{"formula": "As₄CaCo₄K", "sg": "#123", "xc": "r²SCAN", "magnetic moment per atom [Bohr magnetons per atom]": 0.00}
{"formula": "Hf₂Ni₂Os₃Ti₃", "sg": "#63", "xc": "r²SCAN", "magnetic moment per atom [Bohr magnetons per atom]": 0.00}
{"formula": "AgF₅O₂V₂", "sg": "#139", "xc": "r²SCAN+rVV10", "magnetic moment per atom [Bohr magnetons per atom]": 0.00}
{"formula": "BrGaSe", "sg": "#58", "xc": "r²SCAN+rVV10", "magnetic moment per atom [Bohr magnetons per atom]": 0.00}
{"formula": "Li2CaAs2", "sg": "I4/mmm", "xc": "r²SCAN", "magnetic moment per atom [Bohr magnetons per atom]": 0.00}
{"formula": "La2Ni6Zn9Al2", "sg": "R-3m", "xc": "r²SCAN", "magnetic moment per atom [Bohr magnetons per atom]": 0.00}
{"formula": "ordered Ba₀.₅Sr₀.₅ZrN₂", "sg": "#166", "xc": "r²SCAN", "magnetic moment per atom [Bohr magnetons per atom]": 0.00}
{"formula": "Bi₂Ir", "sg": "#62", "xc": "r²SCAN", "magnetic moment per atom [Bohr magnetons per atom]": 0.00}
{"formula": "chalcopyrite BeN₂Si", "xc": "PBE", "magnetic moment per atom [Bohr magnetons per atom]": 0.00}
{"formula": "LaIr5B4", "sg": "P2/m", "xc": "PBE", "magnetic moment per atom [Bohr magnetons per atom]": 0.00}
{"formula": "CNTa₃", "sg": "#156", "xc": "r²SCAN+rVV10", "magnetic moment per atom [Bohr magnetons per atom]": 0.00}
{"formula": "ordered Cs₀.₅K₀.₅MoF₃", "sg": "#216", "xc": "r²SCAN+U", "remark": "the magnetic order is undecided", "magnetic moment per atom [Bohr magnetons per atom]": 0.20}
{"formula": "SnP2S6", "sg": "R3", "xc": "optB86b-vdW", "magnetic moment per atom [Bohr magnetons per atom]": 0.00}
{"formula": "Ag₂S", "sg": "#14", "xc": "PBEsol", "magnetic moment per atom [Bohr magnetons per atom]": 0.00}
{"formula": "Se", "sg": "#15", "xc": "PBE", "magnetic moment per atom [Bohr magnetons per atom]": 0.00}
{"formula": "Hf₂Ni₂Sn", "sg": "#71", "xc": "r²SCAN", "magnetic moment per atom [Bohr magnetons per atom]": 0.00}